First-principles data

HSE06 ΔSCF on r²SCAN+rVV10 geometries run on α-cristobalite SiO2(101) with 4.9 OCH3 per nm², O atom (in OH; bonded to H, and to C of the surface; accepting an H bond from O, donating an H bond to O) of reacted H2O (split into CH4O (with CH3 from the slab, with no bond to the surface) and H (on O)), coverage 0.61 per nm² (remark: not checked against measurements; other products may be lower) finished: O 1s core-level shift with respect to O bound to 2 H atoms in gaseous H2O = -2.22 eV